crystal & symmetry & system & functional & remark & result \\
\hline
Al & Fm3̄m & 90° Lomer dislocation, Burgers vector 1/2⟨110⟩, line along ⟨110⟩, glide plane (001), core structure: spread on (001), dipole array with cores 42 Å apart & GGA-PBEsol & not checked against measurements & dislocation energy per unit length, including core and elastic contributions 0.727 eV/Å; dislocation excess volume per unit length 7.5 Å³/Å \\
GaP (gallium phosphide) & F4̄3m & full screw dislocation, b = 1/2⟨110⟩, line direction ⟨110⟩, lowest-energy core found, periodic dislocation dipole, core separation 19 Å & HSE06 on r2SCAN geometries & not checked against measurements; a split core, whose energy depends on the cell; the lowest core is split in two, so its energy depends on the cell & dislocation energy per unit length, including core and elastic contributions 0.853 eV/Å \\